First-principles data

Crystal & Symmetry & Case & Method & Result \\
\hline
D019 Ti$_{3}$Sn & P6$_{3}$/mmc & platinum substitutional on tin (PtSn), 16.7% Pt doping & r²SCAN & lattice constant a 5.829 Å; cell length c 4.768 Å; average of the 12 shortest interatomic distances from the doping site 2.877 Å; volume change per atom -1.642 % \\
YCuZn & P31m & lithium substitutional on zinc (LiZn), sublattice concentration 1/9 & r²SCAN & lattice constant a 7.061 Å; cell length c 3.897 Å; average of the 12 shortest interatomic distances from the doping site 2.989 Å; volume change per atom 0.743 % \\
Rb2PdPtO4 & Pm & - & r²SCAN & lattice constant a 4.785 Å; lattice parameter b 5.982 Å; cell length c 6.467 Å \\
antiperovskite La$_{3}$InO & - & cadmium substitutional on indium (CdIn), sublattice concentration 1/8 & r²SCAN & lattice constant a 5.086 Å; average of the 12 shortest interatomic distances from the doping site 3.602 Å; volume change per atom 0.073 % \\
YAg$_{5}$Al$_{7}$ & C2 & - & r²SCAN & lattice constant a 10.69 Å; lattice parameter b 9.011 Å; cell length c 5.486 Å \\
AlPSe$_{3}$ & C2/m & arsenic substitutional on phosphorus (AsP), sublattice concentration 1/6 & r2SCAN+D3(BJ) & lattice constant a 17.05 Å; lattice parameter b 3.470 Å; cell length c 10.05 Å; average of the 3 shortest interatomic distances from the doping site 2.438 Å; volume change per atom 0.548 % \\
CrTiTaC$_{3}$ & Cm & - & PBEsol & lattice constant a 15.36 Å; lattice parameter b 3.069 Å; cell length c 5.268 Å \\
Rb$_{2}$TiBrCl$_{5}$ & I4mm & - & HSE06 & lattice constant a 7.242 Å; cell length c 10.28 Å; ρ$_{calc}$ 2.931 g/cm3; mean nearest-neighbour distance 2.642 Å; average distance from Rb to its 12 nearest neighbors 3.631 Å \\